DFT results

When La2Pt2CuAuZn4 (P-4m2) is calculated with GGA-PBEsol, the average volume per atom is 18.9 Å3/atom. When monoclinic Bi7PS12 (No. 6) is calculated with rev-vdW-DF2, the CBM effective mass is 0.65 m0. When triclinic C7H5NS5 (No. 2) (-1% axial strain in the [100] direction) is calculated with HISS (remark: doubtful), the orientationally averaged effective hole mass (harmonic average) is 1.651 m0. We ran SevenNet-0 (machine-learned potential) on monoclinic Co2Pt5Ni5 (No. 12) (remark: without LO-TO splitting) and found that its highest phonon wavenumber at q = 0 (without LO–TO splitting) is 236 1/cm. We ran HSE on monoclinic Sr3MoO6 (No. 14) and found that its theoretical bandgap is 3.69 eV. We ran r²SCAN on tetragonal SrLaScO4 (No. 107) and found that its average volume per atom is 14.6 Å3/atom. When orthorhombic BaPbBi2 (No. 63) is calculated with GGA-PBEsol, the ΔEf is -0.47 eV/atom. When orthorhombic Sc2S2Te (No. 71) ((001) biaxial strain, ε∥ = +3%, ε⊥ = 0) is calculated with HSE, the mean nearest-neighbor separation is 2.656 Å, the shortest Te–neighbor distance in the first coordination shell is 2.950 Å and the longest Te–X distance (X = first-shell neighbor) is 2.950 Å. We ran GGA-PBEsol on tetragonal MnFe2PdPt2 (No. 99) (remark: not the ground state) and found that its average volume per atom is 13.7 Å3/atom. We ran r²SCAN on Zr2FeAs2 (P63/mmc) and found that its ΔEf is -0.87 eV/atom. When NiAu2CuSn4 (C2/m) is calculated with r²SCAN, the N(E) within ~0.2 eV of EF is 0.329 states/eV per atom. We ran BEEF-vdW on cubic LiMnAu2 (No. 225) (uudd state) and found that its net magnetic moment μ is 0.00 Bohr magnetons per atom.